Relaxed structures from a DFT study of interstitial O near the interface of amorphous ZrO2 on amorphous SiO2

They can include metastable forms and reference structures, such as a clean host or a free molecule. Learned potentials proposed many of the starting structures, and made any amorphous part.

A periodic cell (O151Si35Zr40), relaxed in r2SCAN:
226
Lattice="11 0 0 0 11 0 0 0 24.5741" pbc="T T T"
O 7.041 3.689 0.113
Zr 8.062 7.353 0.141
Si 8.006 2.37 0.213
Zr 3.308 10.787 0.201
O 0.771 8.729 0.544
O 1.259 3.268 0.555
O 7.032 1.248 0.927
Zr 4.342 7.607 0.887
O 9.322 2.787 1.099
O 1.623 0.308 1.241
Zr 10.628 4.624 1.168
O 6.263 8.007 1.253
O 9.037 8.717 1.427
Zr 10.802 10.405 1.375
O 8.739 5.827 1.49
Zr 7.253 10.074 1.5
O 3.974 0.885 1.876
O 3.381 9.251 1.917
O 9.008 0.135 2.047
Zr 2.229 2.121 2.12
O 0.646 5.887 2.314
O 4.16 3.369 2.521
O 3.461 6.69 2.472
Zr 5.667 1.957 2.715
O 0.184 1.426 2.965
O 7.389 3.015 3.006
O 0.221 9.151 3.022
O 5.836 10.787 2.952
Zr 9.263 1.891 3.177
Zr 7.899 4.994 3.206
Zr 1.682 7.666 3.244
O 9.824 4.127 3.26
O 7.535 9.118 3.351
O 1.56 3.497 3.46
Zr 9.354 8.293 3.465
Zr 3.729 10.448 3.537
Zr 3.979 5.066 3.701
O 5.969 5.485 3.686
O 2.561 1.014 3.978
O 8.204 0.591 4.45
Zr 0.376 5.008 4.393
O 8.36 6.644 4.36
O 10.943 7.131 4.484
O 2.768 8.757 4.539
O 2.206 5.992 4.625
O 5.382 1.694 4.658
Zr 6.699 10.105 4.915
Zr 1.151 1.978 5.104
O 10.017 2.334 5.259
O 4.697 10.196 5.279
O 3.882 3.876 5.364
O 9.28 9.097 5.397
O 7.644 4.399 5.529
O 6.171 8.169 5.546
O 4.472 6.301 5.648
O 0.319 0.144 5.821
Zr 6.536 6.194 5.762
O 1.276 3.892 5.891
O 10.181 5.304 6.12
Zr 9.24 0.32 6.181
Zr 4.152 8.393 6.244
Zr 9.874 7.316 6.328
Zr 4.474 2.187 6.395
O 2.453 1.636 6.71
Zr 9.082 3.616 6.679
Zr 2.773 5.182 6.658
O 7.327 10.614 6.789
O 8.066 6.778 7.128
O 8.39 1.82 7.242
O 0.501 8.053 7.257
O 2.824 9.748 7.442
Zr 0.864 10.088 7.417
O 4.932 0.544 7.615
O 3.201 7.032 7.589
O 5.947 2.878 7.655
O 3.458 3.708 7.979
O 5.115 8.757 8.025
O 9.838 10.404 7.976
O 0.01 3.026 8.108
O 1.251 5.519 8.091
O 5.825 5.769 8.145
Zr 6.799 0.961 8.318
Zr 1.871 2.289 8.665
O 8.748 4.169 8.681
O 1 0.449 8.929
Zr 7.802 6.081 9.036
Zr 1.709 7.362 8.966
Zr 4.03 10.369 9.075
Zr 5.108 4.008 9.292
O 9.811 6.499 9.328
Zr 10.88 4.602 9.38
Zr 4.875 7.351 9.454
O 3.46 1.352 9.622
O 0.476 8.935 9.732
O 6.121 10.484 9.735
O 8.548 1.222 9.754
O 3.201 8.531 9.791
O 6.938 7.619 9.907
O 3.675 5.813 10.031
Zr 10.176 10.927 9.958
O 6.082 2.25 10.124
O 1.516 3.614 10.227
O 6.827 4.732 10.323
Zr 7.994 3.054 10.528
O 1.038 6.223 10.648
O 9.066 9.28 10.713
Zr 10.405 7.68 11.007
O 4.103 3.674 11.101
O 9.858 3.75 11.073
Zr 7.075 9.358 11.114
O 0.202 1.235 11.322
O 5.126 8.318 11.433
O 3.907 10.598 11.416
Zr 4.268 1.696 11.564
Zr 2.533 4.908 11.578
O 10.113 0.522 12.047
O 8.964 6.635 12.057
Si 4.19 9.302 12.336
O 7.417 10.9 12.293
O 2.618 2.05 12.602
O 8.138 2.417 12.578
Zr 10.28 2.565 12.722
O 0.364 7.904 12.7
O 5.635 1.708 13.017
Si 7.144 1.207 13.17
O 0.817 4.197 13.177
O 3.401 5.807 13.194
O 7.261 8.194 13.156
O 2.956 8.671 13.171
Si 8.409 7.063 13.486
O 5.232 9.757 13.542
Si 1.976 1.507 13.979
O 0.399 1.778 14.128
O 2.193 10.924 14.089
O 7.763 5.844 14.34
Si 0.076 7.664 14.254
Si 6.148 8.664 14.297
O 9.639 4.057 14.487
Si 4.28 6.023 14.523
O 5.325 7.301 14.539
O 9.47 7.828 14.455
Si 2.358 9.399 14.508
O 7.582 0.922 14.706
Si 0.261 4.604 14.655
O 5.068 4.618 14.794
O 0.42 6.188 14.812
O 0.979 8.744 15.039
O 2.795 2.26 15.14
Si 8.385 4.747 15.353
O 7.031 9.396 15.45
O 3.399 9.309 15.747
O 7.205 3.804 15.947
O 3.449 6.296 15.913
Si 7.67 10.853 15.907
O 0.687 3.947 16.063
Si 5.58 3.925 16.17
O 4.933 2.478 16.527
O 9.195 10.9 16.48
Si 3.373 2.035 16.617
O 9.162 5.422 16.59
O 3.06 0.532 17.089
O 0.268 1.476 17.078
O 6.785 0.316 17.171
Si 3.344 9.961 17.224
Si 0.872 2.98 17.35
O 5.069 4.867 17.405
Si 4.19 6.243 17.361
O 2.471 2.941 17.622
O 5.298 7.404 17.588
Si 9.98 0.679 17.678
O 4.745 9.877 17.947
Si 8.924 5.738 18.159
O 2.347 9.104 18.162
O 7.609 6.6 18.31
Si 6.163 10.427 18.354
O 9.106 1.83 18.453
O 3.091 6.516 18.519
O 0.117 3.509 18.69
O 10.182 6.567 18.709
Si 6.438 7.576 18.726
O 7.026 9.089 18.681
O 10.354 10.601 18.829
O 8.668 4.371 18.972
Si 2.59 7.902 19.233
Si 9.644 3.131 19.278
O 5.996 0.324 19.663
O 1.207 7.614 19.948
Si 10.667 7.237 20.091
O 5.915 7.17 20.209
Si 9.865 10.21 20.328
O 3.639 8.383 20.387
O 9.857 8.599 20.443
O 8.384 10.758 20.658
Si 6.989 0.522 20.902
O 9.637 2.895 20.891
O 7.177 2.106 21.052
O 10.482 6.157 21.293
Si 4.733 7.553 21.258
O 10.867 10.915 21.386
O 3.975 6.248 21.846
Si 8.338 2.872 21.868
O 7.793 4.342 22.247
O 6.268 10.95 22.222
O 5.409 8.463 22.44
Si 0.391 0.347 22.845
O 0.962 1.881 22.808
O 1.037 7.505 22.814
O 2.582 4.113 22.936
O 5.189 4.206 22.908
Si 10.677 6.57 22.853
Si 3.864 5.141 23.045
O 1.68 10.287 23.139
Si 6.128 9.703 23.212
O 8.546 2.062 23.27
O 9.427 7.446 23.324
Si 6.669 4.623 23.396
Si 1.988 2.798 23.692
Si 1.571 8.692 23.742
O 6.733 6.158 23.814
O 10.788 5.332 23.9
O 3.167 8.642 24.04
O 7.513 9.337 23.967
O 10.402 0.054 24.06
O 3.145 1.778 24.2
O 3.875 5.943 24.441
O 5.268 10.195 24.52

A periodic cell (O151Si35Zr40, charge -1, net moment 1 μB), relaxed in r2SCAN:
226
Lattice="11 0 0 0 11 0 0 0 24.5741" pbc="T T T"
O 5.225 10.168 0.001
Si 7.906 2.306 0.227
O 6.926 3.617 0.159
Zr 8.017 7.306 0.162
Zr 3.257 10.791 0.163
O 1.181 3.222 0.508
O 0.648 8.738 0.507
Zr 4.3 7.627 0.817
O 6.971 1.185 0.983
O 9.258 2.729 1.039
O 1.598 0.293 1.202
Zr 10.575 4.59 1.152
O 6.223 7.995 1.265
O 8.695 5.718 1.387
Zr 10.769 10.419 1.388
O 8.957 8.646 1.479
Zr 7.216 10.024 1.558
O 3.976 0.867 1.809
O 3.323 9.229 1.902
Zr 2.237 2.128 2.05
O 8.976 0.097 2.091
O 0.563 5.935 2.274
O 3.458 6.693 2.403
O 4.153 3.343 2.474
Zr 5.647 1.939 2.737
O 0.164 1.45 2.892
O 7.374 2.976 3.009
O 0.218 9.159 2.998
O 5.806 10.781 2.997
Zr 9.231 1.88 3.177
O 9.81 4.097 3.201
Zr 7.862 4.993 3.167
Zr 1.697 7.686 3.192
O 1.544 3.529 3.333
O 7.522 9.16 3.43
Zr 3.732 10.433 3.516
Zr 3.995 5.074 3.635
O 5.955 5.481 3.58
Zr 9.355 8.339 3.567
O 2.574 1.028 3.898
O 8.398 6.632 4.229
Zr 0.352 5.06 4.316
O 8.211 0.601 4.511
O 2.223 6.006 4.533
O 0.017 7.198 4.545
O 2.789 8.752 4.502
O 5.39 1.692 4.71
Zr 1.122 2.042 4.961
Zr 6.709 10.133 5.01
O 9.999 2.352 5.226
O 3.861 3.854 5.288
O 4.69 10.173 5.285
O 0.289 0.173 5.516
O 7.588 4.408 5.478
O 9.285 9.09 5.496
O 4.485 6.274 5.572
O 6.224 8.169 5.561
O 1.279 3.922 5.763
Zr 6.604 6.201 5.855
O 10.118 5.29 5.955
Zr 9.284 0.36 6.232
Zr 4.205 8.314 6.187
Zr 4.452 2.228 6.412
Zr 10.06 7.321 6.428
O 2.351 1.529 6.625
Zr 9.064 3.659 6.615
Zr 2.783 5.208 6.565
O 7.422 10.622 6.897
O 8.203 6.842 7.081
Zr 1.22 10.509 7.144
O 8.394 1.871 7.278
O 0.413 8.553 7.271
O 2.828 9.374 7.341
O 4.878 0.58 7.639
O 1.028 5.953 7.63
O 5.891 2.879 7.737
O 3.36 6.909 7.667
O 3.393 3.752 7.881
O 6.007 5.921 7.944
O 0.215 3.178 7.988
O 5.14 8.828 7.973
O 10.403 10.985 8.031
Zr 6.809 1.029 8.406
O 8.939 4.36 8.514
Zr 1.941 2.289 8.74
Zr 1.711 7.721 8.664
O 2.16 0.231 8.811
Zr 7.83 6.096 9.011
Zr 4.025 10.365 9.04
Zr 0.002 4.814 9.12
O 9.862 6.716 9.205
Zr 4.938 7.375 9.366
Zr 5.003 3.84 9.481
O 6.185 10.489 9.7
O 8.54 1.17 9.813
O 3.742 2.042 9.77
O 3.245 8.521 9.781
O 6.946 7.648 9.911
O 0.479 9.137 9.943
O 4.059 5.679 9.982
O 1.583 3.851 10.149
Zr 10.252 10.931 10.091
O 0.631 1.473 10.24
O 6.891 4.63 10.171
O 1.201 6.431 10.233
O 6.153 2.217 10.304
Zr 8.076 2.989 10.714
O 9.988 3.889 10.899
Zr 10.501 7.648 10.945
O 9.114 9.32 10.873
Zr 7.089 9.407 11.115
O 4.016 10.762 11.349
O 5.099 8.426 11.446
O 4.09 3.844 11.596
Zr 2.699 5.426 11.649
Zr 4.201 1.864 11.796
Zr 0.493 2.877 11.758
O 8.889 6.591 11.81
O 10.504 0.949 11.982
Si 4.189 9.466 12.326
O 7.343 10.915 12.387
O 7.952 2.501 12.599
O 1.436 4.382 12.64
O 0.624 7.127 12.571
O 2.3 1.716 12.704
O 2.755 9.174 13.042
O 7.311 8.141 13.132
Si 7.11 1.262 13.24
O 5.541 1.66 13.22
O 3.529 6.346 13.294
Si 8.395 6.897 13.293
O 5.203 9.705 13.618
O 7.694 5.697 14.136
Si 0.213 7.032 14.118
Si 1.648 1.459 14.166
O 0.443 2.619 14.224
O 9.628 7.417 14.216
Si 6.263 8.692 14.298
O 1.192 10.908 14.33
Si 1.978 9.469 14.443
Si 4.314 6.255 14.68
O 7.602 1.015 14.775
O 0.422 5.538 14.761
O 5.514 7.37 14.818
O 9.38 3.879 14.927
O 4.862 4.722 14.878
O 1.013 8.24 14.86
Si 10.981 4 15.08
O 2.694 1.849 15.304
Si 8.189 4.848 15.429
O 7.225 9.445 15.364
O 3.047 9.622 15.641
Si 7.805 10.886 15.886
O 7.004 3.982 16.1
O 3.487 6.536 16.081
Si 5.395 3.959 16.208
O 4.903 2.434 16.43
O 9.356 10.906 16.395
O 0.403 3.772 16.614
O 8.792 5.818 16.588
Si 3.415 1.907 16.741
Si 3.428 9.925 17.165
O 7 0.211 17.253
O 0.461 1.22 17.317
O 4.978 9.601 17.381
O 3.335 0.495 17.48
O 4.758 4.716 17.501
Si 4.128 6.207 17.539
Si 10.044 0.519 17.73
Si 0.948 2.736 17.724
O 2.551 2.868 17.721
O 5.408 7.12 17.881
Si 8.959 5.743 18.192
O 2.54 9.078 18.201
Si 6.209 10.198 18.211
O 9.189 1.688 18.484
O 8.988 4.227 18.703
O 3.032 6.506 18.691
O 10.257 6.577 18.664
O 7.08 8.908 18.681
O 10.232 10.362 18.841
O 7.697 6.371 18.931
Si 6.516 7.42 18.999
O 0.308 3.087 19.167
Si 2.586 7.935 19.345
Si 9.695 2.961 19.365
O 5.802 0.018 19.545
O 1.135 7.796 19.969
Si 10.643 7.229 20.094
Si 9.701 10.094 20.354
O 5.929 7.253 20.49
O 3.608 8.397 20.53
O 9.714 8.49 20.527
O 8.209 10.649 20.604
Si 6.763 0.328 20.806
O 9.359 2.808 20.933
O 6.911 1.92 20.993
O 10.511 6.099 21.255
Si 4.648 7.521 21.426
O 10.661 10.887 21.388
Si 8.03 2.723 21.85
O 3.862 6.174 21.84
O 6.056 10.727 22.123
O 7.509 4.202 22.222
O 0.84 1.854 22.747
O 5.264 8.304 22.726
Si 0.254 0.326 22.824
Si 10.63 6.51 22.833
O 0.961 7.489 22.808
O 2.431 4.091 22.886
O 5.012 4.152 23.033
Si 3.704 5.108 23.071
O 1.546 10.274 23.072
O 8.281 1.932 23.249
O 9.339 7.336 23.29
Si 6.058 9.622 23.281
Si 6.512 4.558 23.465
Si 1.868 2.761 23.635
Si 1.46 8.706 23.718
O 10.768 5.273 23.865
O 6.639 6.089 23.878
O 3.053 8.688 24.03
O 7.481 9.319 23.97
O 10.305 0.071 24.076
O 3.056 1.761 24.12
O 3.686 5.967 24.424

A periodic cell (O151Si35Zr40), relaxed in r2SCAN:
226
Lattice="11 0 0 0 11 0 0 0 24.5741" pbc="T T T"
Zr 7.995 7.323 0.129
Zr 3.239 10.811 0.142
Si 7.913 2.325 0.218
O 6.939 3.639 0.173
O 1.163 3.246 0.511
O 0.623 8.749 0.481
Zr 4.286 7.645 0.791
O 6.972 1.207 0.978
O 9.265 2.746 1.034
Zr 10.577 4.624 1.142
O 1.588 0.304 1.207
O 6.207 8.022 1.242
O 8.694 5.767 1.4
O 8.948 8.669 1.445
Zr 10.758 10.425 1.36
Zr 7.206 10.041 1.525
O 3.965 0.885 1.793
O 3.302 9.236 1.89
Zr 2.23 2.145 2.035
O 8.974 0.111 2.077
O 0.585 5.938 2.274
O 3.455 6.707 2.399
O 4.161 3.364 2.457
Zr 5.654 1.955 2.687
O 0.169 1.477 2.906
O 7.374 3.007 2.995
O 0.207 9.163 2.981
O 5.794 10.79 2.964
Zr 9.236 1.902 3.149
O 9.81 4.127 3.203
Zr 7.862 5.013 3.158
Zr 1.692 7.696 3.181
O 1.559 3.542 3.351
O 7.511 9.165 3.4
Zr 9.341 8.339 3.505
Zr 3.718 10.447 3.488
Zr 4.001 5.092 3.61
O 5.958 5.515 3.573
O 2.578 1.048 3.885
Zr 0.362 5.056 4.327
O 8.389 6.651 4.271
O 8.203 0.621 4.482
O 2.223 6.011 4.548
O 10.992 7.189 4.505
O 2.774 8.77 4.502
O 5.446 1.691 4.673
Zr 1.136 2.048 4.961
Zr 6.692 10.161 4.961
O 9.992 2.373 5.218
O 3.908 3.869 5.28
O 4.677 10.214 5.264
O 9.281 9.114 5.449
O 7.568 4.424 5.469
O 0.289 0.198 5.561
O 4.489 6.313 5.554
O 6.211 8.208 5.558
O 1.3 3.915 5.79
Zr 6.589 6.235 5.827
O 10.147 5.301 6.008
Zr 9.26 0.383 6.195
Zr 4.192 8.366 6.174
Zr 4.509 2.216 6.351
Zr 9.994 7.36 6.354
Zr 2.827 5.221 6.543
O 2.421 1.534 6.586
Zr 9.025 3.663 6.582
O 7.39 10.644 6.859
O 8.181 6.855 7.089
O 0.462 8.439 7.232
Zr 1.158 10.454 7.175
O 8.409 1.867 7.285
O 2.843 9.469 7.359
O 3.36 6.958 7.628
O 4.856 0.59 7.657
O 5.93 2.856 7.721
O 1.154 5.793 7.742
O 3.461 3.737 7.866
O 5.999 5.905 7.944
O 5.129 8.863 7.974
O 10.28 10.811 8.012
O 0.216 3.015 8.053
Zr 6.805 0.998 8.397
O 8.947 4.315 8.514
Zr 2.061 2.329 8.607
Zr 1.705 7.631 8.704
O 1.994 0.303 8.852
Zr 7.84 6.081 9.004
Zr 0.005 4.729 9.115
Zr 3.98 10.399 9.051
O 9.887 6.63 9.215
Zr 4.941 7.388 9.325
Zr 5.057 3.832 9.463
O 6.149 10.477 9.719
O 8.557 1.12 9.803
O 3.765 1.974 9.769
O 3.223 8.518 9.768
O 4.057 5.679 9.947
O 6.94 7.628 9.903
O 0.449 9.04 9.904
Zr 10.17 10.767 10.029
O 1.598 3.699 10.151
O 6.915 4.614 10.165
O 6.186 2.208 10.286
O 1.21 6.354 10.293
O 0.659 1.047 10.729
Zr 8.112 2.962 10.68
O 10.042 3.838 10.903
O 9.083 9.235 10.86
Zr 10.498 7.559 10.972
Zr 7.039 9.373 11.135
O 5.07 8.407 11.438
O 3.994 10.749 11.371
O 4.134 3.837 11.565
Zr 2.814 5.447 11.67
O 10.635 0.99 11.832
Zr 4.231 1.844 11.795
Zr 0.59 2.947 11.808
O 8.886 6.532 11.827
Si 4.171 9.444 12.34
O 7.393 10.885 12.376
O 8.016 2.465 12.558
O 1.48 4.458 12.643
O 0.609 7.164 12.608
O 2.362 1.776 12.761
O 7.29 8.098 13.126
O 2.745 9.157 13.064
Si 7.163 1.242 13.218
O 5.595 1.644 13.187
O 3.604 6.358 13.308
Si 8.379 6.859 13.306
O 5.218 9.68 13.606
O 7.685 5.654 14.14
Si 1.683 1.489 14.21
O 0.479 2.66 14.225
Si 0.19 7.054 14.153
O 9.598 7.406 14.23
Si 6.281 8.684 14.315
O 1.202 10.941 14.313
Si 1.961 9.488 14.458
Si 4.346 6.256 14.724
O 7.651 1.015 14.752
O 0.416 5.554 14.777
O 4.876 4.718 14.914
O 5.54 7.375 14.881
O 0.978 8.275 14.886
O 9.392 3.866 14.959
Si 10.989 4.017 15.117
O 7.271 9.454 15.337
O 2.699 1.864 15.371
Si 8.19 4.829 15.447
O 3.033 9.651 15.646
Si 7.856 10.891 15.869
O 7.014 3.961 16.129
O 3.481 6.531 16.098
Si 5.407 3.959 16.253
O 9.408 10.92 16.372
O 4.91 2.439 16.489
O 0.439 3.785 16.638
O 8.785 5.826 16.582
Si 3.425 1.91 16.81
O 7.059 0.217 17.237
Si 3.453 9.93 17.166
O 0.483 1.237 17.34
O 5.021 9.645 17.293
O 3.333 0.489 17.528
O 4.784 4.745 17.534
Si 4.091 6.208 17.575
Si 10.06 0.533 17.728
Si 0.961 2.751 17.764
O 2.566 2.877 17.787
O 5.308 7.184 17.965
Si 8.923 5.759 18.189
O 2.603 9.047 18.199
Si 6.234 10.211 18.172
O 9.194 1.704 18.468
O 8.983 4.244 18.699
O 2.963 6.464 18.706
O 10.2 6.621 18.662
O 7.084 8.912 18.655
O 10.223 10.37 18.836
O 7.622 6.347 18.892
Si 6.491 7.445 19.014
O 0.297 3.105 19.192
Si 9.682 2.974 19.362
Si 2.573 7.915 19.352
O 5.798 0.028 19.498
O 1.103 7.839 19.944
Si 10.617 7.26 20.087
Si 9.683 10.115 20.347
O 5.966 7.32 20.534
O 3.589 8.362 20.549
O 9.69 8.514 20.542
O 8.192 10.673 20.589
Si 6.736 0.33 20.779
O 9.321 2.814 20.923
O 6.867 1.92 21
O 10.501 6.117 21.239
Si 4.653 7.516 21.442
O 10.64 10.917 21.377
Si 7.995 2.727 21.839
O 3.902 6.144 21.832
O 6.014 10.695 22.075
O 7.469 4.204 22.217
O 0.816 1.882 22.744
Si 0.234 0.353 22.81
Si 10.622 6.531 22.814
O 0.951 7.511 22.784
O 5.231 8.291 22.771
O 2.408 4.11 22.881
O 4.986 4.13 23.091
Si 3.693 5.106 23.075
O 1.529 10.303 23.063
O 8.268 1.945 23.243
O 9.325 7.349 23.273
Si 6.033 9.631 23.266
Si 6.492 4.557 23.474
Si 1.843 2.785 23.631
Si 1.442 8.729 23.695
O 10.761 5.303 23.86
O 6.619 6.091 23.879
O 7.463 9.34 23.95
O 3.032 8.718 24.021
O 10.288 0.096 24.066
O 3.027 1.787 24.13
O 3.653 5.989 24.415
O 5.212 10.207 24.557

A periodic cell (O151Si35Zr40, charge -2), relaxed in r2SCAN:
226
Lattice="11 0 0 0 11 0 0 0 24.5741" pbc="T T T"
O 6.907 3.618 0.136
Si 7.893 2.311 0.217
Zr 8.012 7.306 0.197
Zr 3.247 10.759 0.175
O 1.158 3.209 0.506
O 0.656 8.705 0.524
Zr 4.303 7.603 0.841
O 6.95 1.188 0.958
O 9.243 2.734 1.026
O 1.573 0.261 1.191
Zr 10.545 4.587 1.163
O 6.226 8.011 1.282
O 8.686 5.72 1.393
Zr 10.745 10.388 1.395
O 8.957 8.655 1.504
Zr 7.219 10.033 1.572
O 3.961 0.835 1.801
O 3.333 9.227 1.889
Zr 2.215 2.099 2.042
O 8.966 0.121 2.076
O 0.554 5.929 2.273
O 4.099 3.285 2.429
O 3.402 6.696 2.386
Zr 5.641 1.94 2.722
O 0.171 1.453 2.888
O 7.378 2.951 3.018
O 0.202 9.161 3.016
O 5.81 10.799 2.99
Zr 9.244 1.89 3.186
O 9.798 4.099 3.187
Zr 7.793 5.004 3.18
O 5.865 5.408 3.186
Zr 1.676 7.683 3.198
O 1.559 3.53 3.329
O 7.537 9.207 3.459
Zr 3.733 10.428 3.515
Zr 3.964 5.029 3.562
Zr 9.344 8.337 3.633
O 2.568 1.014 3.891
O 8.305 6.655 4.237
Zr 0.356 5.052 4.306
O 8.257 0.61 4.537
O 2.239 6.017 4.53
O 2.799 8.744 4.487
O 0.014 7.184 4.559
O 5.411 1.687 4.703
Zr 1.144 2.057 4.975
Zr 6.714 10.182 5.033
O 10.024 2.385 5.22
O 3.88 3.858 5.238
O 4.69 10.165 5.277
O 7.471 4.473 5.434
O 0.319 0.194 5.54
O 9.339 9.078 5.533
O 4.587 6.257 5.575
O 6.257 8.206 5.577
O 1.298 3.942 5.76
O 10.069 5.277 5.88
Zr 6.701 6.294 6.047
Zr 4.226 8.295 6.168
Zr 9.322 0.359 6.274
Zr 4.487 2.262 6.414
Zr 8.984 3.686 6.542
Zr 2.821 5.211 6.532
Zr 10.138 7.288 6.507
O 2.405 1.556 6.603
O 7.465 10.625 6.9
O 8.269 6.922 7.198
Zr 1.264 10.542 7.171
O 8.42 1.893 7.273
O 0.426 8.614 7.308
O 2.851 9.342 7.33
O 0.978 6.044 7.531
O 4.92 0.596 7.603
O 5.942 2.916 7.728
O 3.389 6.87 7.672
O 3.459 3.781 7.845
O 0.307 3.174 7.993
O 5.179 8.775 7.95
O 10.479 0.058 8.078
O 6.108 5.877 8.085
O 9.036 4.49 8.343
Zr 6.833 1.068 8.413
Zr 1.756 7.752 8.648
Zr 2.027 2.317 8.734
O 2.296 0.255 8.766
Zr 4.099 10.334 9.008
Zr 0.05 4.826 9.077
Zr 7.935 6.055 9.22
O 9.933 6.761 9.238
Zr 4.993 7.365 9.411
Zr 5.173 3.852 9.516
O 8.515 0.998 9.721
O 6.184 10.474 9.669
O 3.845 2.111 9.775
O 3.301 8.514 9.776
O 6.993 7.689 9.941
O 4.166 5.656 10.04
O 0.547 9.181 9.979
O 1.626 3.887 10.129
Zr 10.298 0.074 10.168
O 0.84 1.439 10.237
O 7.074 4.525 10.249
O 1.271 6.444 10.19
O 6.28 2.176 10.271
O 9.966 3.942 10.762
Zr 10.568 7.711 10.939
Zr 8.22 2.7 10.96
O 9.196 9.391 10.977
Zr 7.152 9.472 11.092
O 4.014 10.762 11.332
O 5.147 8.455 11.464
Zr 2.661 5.367 11.637
Zr 0.434 2.829 11.663
O 4.094 3.834 11.68
O 8.888 6.613 11.744
O 9.899 1.464 11.78
Zr 4.077 1.863 11.816
Si 4.216 9.485 12.325
O 7.234 0.018 12.367
O 0.676 7.093 12.549
O 1.364 4.347 12.62
O 2.187 1.673 12.696
O 7.611 2.629 12.813
O 2.775 9.198 13.048
O 7.346 8.176 13.118
Si 8.412 6.91 13.237
Si 6.897 1.271 13.338
O 5.306 1.553 13.322
O 3.483 6.335 13.282
O 5.205 9.696 13.649
O 7.709 5.726 14.102
Si 0.245 7.011 14.089
Si 1.601 1.444 14.187
O 9.662 7.41 14.151
O 0.418 2.592 14.29
Si 6.268 8.663 14.283
O 1.148 10.884 14.326
Si 1.981 9.465 14.44
Si 4.295 6.239 14.642
O 7.432 0.959 14.844
O 0.436 5.534 14.77
O 5.522 7.324 14.76
O 1.031 8.222 14.844
O 9.371 3.904 14.925
O 4.825 4.701 14.854
Si 10.973 4 15.08
O 2.701 1.794 15.287
Si 8.175 4.875 15.402
O 7.202 9.378 15.406
O 3.028 9.638 15.659
Si 7.735 10.834 15.927
O 6.984 4.015 16.075
O 3.497 6.553 16.057
Si 5.376 3.954 16.181
O 4.904 2.424 16.415
O 9.3 10.909 16.395
O 0.376 3.792 16.629
O 8.762 5.845 16.579
Si 3.417 1.893 16.722
Si 3.39 9.923 17.189
O 6.954 0.136 17.312
O 0.43 1.218 17.284
O 3.355 0.497 17.494
O 4.714 4.693 17.475
Si 4.146 6.208 17.504
O 4.914 9.533 17.481
Si 10.016 0.519 17.716
Si 0.931 2.73 17.704
O 2.535 2.856 17.686
O 5.482 7.051 17.817
Si 8.969 5.743 18.176
O 2.454 9.105 18.211
Si 6.158 10.146 18.284
O 9.171 1.683 18.486
O 9.01 4.218 18.66
O 3.069 6.547 18.662
O 10.273 6.57 18.651
O 7.034 8.868 18.767
O 10.224 10.363 18.826
O 7.735 6.357 18.975
Si 6.508 7.355 19.01
O 0.311 3.056 19.162
Si 2.574 7.947 19.337
Si 9.696 2.957 19.355
O 5.775 0.002 19.6
O 1.143 7.747 19.988
Si 10.638 7.214 20.093
Si 9.704 10.094 20.344
O 5.852 7.122 20.459
O 3.609 8.418 20.507
O 9.718 8.489 20.507
O 8.214 10.657 20.597
Si 6.773 0.343 20.826
O 9.361 2.833 20.924
O 6.924 1.94 20.974
O 10.475 6.092 21.255
Si 4.617 7.513 21.416
O 10.674 10.873 21.376
Si 8.034 2.745 21.845
O 3.786 6.208 21.87
O 7.514 4.223 22.216
O 6.094 10.774 22.166
O 5.289 8.329 22.659
Si 0.256 0.295 22.828
O 0.838 1.825 22.751
Si 10.598 6.498 22.839
O 0.935 7.469 22.81
O 2.425 4.071 22.893
O 5.013 4.178 22.981
Si 3.686 5.105 23.077
O 1.545 10.237 23.076
O 8.283 1.944 23.237
O 9.316 7.335 23.298
Si 6.067 9.626 23.282
Si 6.505 4.577 23.454
Si 1.855 2.743 23.646
Si 1.459 8.669 23.73
O 10.736 5.256 23.859
O 6.625 6.105 23.88
O 3.056 8.639 24.025
O 7.483 9.316 23.979
O 10.293 0.029 24.064
O 3.041 1.744 24.134
O 3.696 5.931 24.448
O 5.211 10.149 24.564
